First-principles data

Task: estimate the r2SCAN+SOC result for a Ga<sub>2</sub>Pt<sub>4</sub>Sr(001) slab [No. 136] (8.0 Å film).
Answer: work function 4.2 eV